sapphire (Al₂O₃), Ga dopant on an Al site paired with a Mg dopant on an Al site, charge +2, spin 3/2, about C1 symmetry, nucleus: O with 3 Al at 1.90 to 1.99 Å, 2.69 Å from the atom with the most spin, the higher in isotropic coupling's size of 2 such by r2SCAN on HSE06 geometries (remark: in a test radical the isotropic part was over 25% off the all-electron value) → Fermi contact hyperfine coupling a_iso of ¹⁷O -31.7 MHz, anisotropic ¹⁷O hyperfine coupling constant b (A∥ = a + 2b) -36.4 MHz
monoclinic HfO₂, Mg dopant on a Hf site paired with Cu at an interstitial site, charge +2, spin 1/2, about C1 symmetry, nucleus: O with 3 Hf at 2.03 to 2.19 Å, 2.72 Å from the atom with the most spin by PBEsol on HSE06 geometries → Fermi contact hyperfine coupling a_iso of ¹⁷O -5.70 MHz, anisotropic ¹⁷O hyperfine coupling constant b (A∥ = a + 2b) -11.4 MHz, ¹⁷O quadrupolar coupling constant CQ -0.77 MHz, atomic spin population (Voronoi partitioning) 0.072 electrons
monoclinic ZrO2 [P21/c], Al on Zr's site next to Ga on Zr's site, charge -1, spin 1/2, about C1 symmetry, nucleus: O with 1 Ga at 1.91 Å and 2 Zr at 2.13 to 2.19 Å, 2.56 Å from the atom with the most spin by r2SCAN on HSE06 geometries (remark: this charge is never the stable one; in a test radical the isotropic part was over 25% off the all-electron value) → Fermi contact hyperfine coupling a_iso of ¹⁷O -21.1 MHz, anisotropic ¹⁷O hyperfine coupling constant b (A∥ = a + 2b) -16.1 MHz
HfZrO₄ (hafnium zirconium oxide) [Pc], F dopant on an O site paired with a W dopant on a Hf site, polar orthorhombic phase, Hf and Zr in alternate (001) planes, charge +1, spin 1, on the O site with 2 Hf and 1 Zr at a mean 2.11 Å, about C1 symmetry, nucleus: O with 1 W at 2.07 Å, 2 Zr at 2.15 to 2.28 Å and 1 Hf at 2.23 Å, 2.07 Å from the atom with the most spin by PBEsol on HSE06 geometries → Fermi contact hyperfine coupling a_iso of ¹⁷O 1.77 MHz, anisotropic ¹⁷O hyperfine coupling constant b (A∥ = a + 2b) 2.02 MHz, atomic spin population (Voronoi partitioning) 0.071 electrons